Simulation summary

Pd5Bi4 intermetallic (space group C2/m) by DFT (r2SCAN) -> rigidity modulus 21.4 GPa, Young's modulus 60.1 GPa, Poisson's coefficient ν 0.41, theoretical density 12.1 g/cm^3, bulk modulus (K) 107 GPa, universal anisotropy factor AU 1.4
V6MnGa (space group Amm2) by DFT (r2SCAN) -> electric field gradient (EFG) Vzz at manganese nuclei -2.35 ×10²¹ V/m², EFG asymmetry parameter η at the Mn site 0.41, magnitude of CQ(Mn) 18.8 MHz, highest nuclear quadrupole resonance frequency of manganese 5.46 MHz, electric field gradient (EFG) Vzz at gallium nuclei 1.00 ×10²¹ V/m², EFG asymmetry parameter η at the Ga site 0.23
Ba2 Br1 O4 P1 (space group P21/c) by DFT (r2SCAN) -> occupation n_5p per Ba atom 5.9, centre of gravity of the occupied Ba 5p states with respect to the top of the valence band -10.25 eV, occupation n_3p per P atom 1.0, centre of gravity of the occupied P 3p states with respect to the top of the valence band -4.32 eV, occupation n_2p per O atom 5.2, centre of gravity of the occupied O 2p states with respect to the top of the valence band -2.04 eV
GaP3O9 (space group P21/c) by DFT (r2SCAN) -> occupation n_2p per O atom 5.0, centre of gravity of the occupied O 2p states with respect to the top of the valence band -2.72 eV
Ti2CrRh intermetallic (space group P4/mmm) by DFT (r2SCAN) -> bare conduction-electron plasma energy Ep 4.21 eV, minimum unscreened plasma energy over polarizations 4.10 eV, energy of the lowest plasmon mode 10.05 eV, solar absorptance of an opaque sample 40 %, luminous transmittance of a 10 nm thick film 19 %, hyperbolic bandwidth 0.00 eV
Au8ZnIn2 intermetallic (space group Immm) by DFT (r2SCAN) -> heat of formation -0.14 eV atom⁻¹
B2 Co1 N2 Rh1 Y2 (space group P-4m2) by DFT (r2SCAN) -> worst-axis resistivity scaling figure of merit ρ0 × λ 37.2 ×10⁻¹⁶ Ω m², spin polarisation of the current 4 %
strontium tantalum vanadium oxide Sr4Ta3VO12 (space group Im-3m) by r²SCAN+U -> electronic density of states N(EF) with SO coupling 0.13 per eV per atom